Simulation summary

Pt3Ni4Cu (I4/mmm, no. 139) was studied in EAM (force field), where its Voigt–Reuss–Hill shear modulus equals 55.87 GPa, its VRH Young's modulus equals 153.1 GPa, its elastic stiffness coefficient c11 equals 242.2 GPa, its elastic stiffness coefficient c12 equals 164.2 GPa, its elastic stiffness coefficient c13 equals 180.1 GPa and its elastic stiffness coefficient c33 equals 231.2 GPa.

Mn2NiSi (I4/mmm, no. 139) was studied in DFT-PBEsol, where its Voigt–Reuss–Hill shear modulus equals 97.18 GPa, its VRH Young's modulus equals 255.6 GPa, its elastic stiffness coefficient c11 equals 413.5 GPa, its elastic stiffness coefficient c12 equals 98.11 GPa, its elastic stiffness coefficient c13 equals 187.7 GPa and its elastic stiffness coefficient c33 equals 301.5 GPa.

Hf4AuAsO2 (P-6m2, no. 187) was studied in MACE-MPA-0 (machine-learned potential), where its Voigt–Reuss–Hill shear modulus equals 36.41 GPa, its VRH Young's modulus equals 100.5 GPa, its elastic stiffness coefficient c11 equals 161.0 GPa, its elastic stiffness coefficient c12 equals 113.9 GPa, its elastic stiffness coefficient c13 equals 131.3 GPa and its elastic stiffness coefficient c33 equals 208.8 GPa.

Cs2Cu2CrTe4 (C2/m, no. 12) was studied in PET-OMat-S (machine-learned potential), where its Voigt–Reuss–Hill shear modulus equals 13.51 GPa, its VRH Young's modulus equals 34.63 GPa, its Poisson's ratio (Hill) equals 0.282, its vL (polycrystal) equals 2.787 km s⁻¹, its transverse wave speed cT in a polycrystalline solid equals 1.535 km s⁻¹ and its elastic Debye temperature θD equals 162.6 K.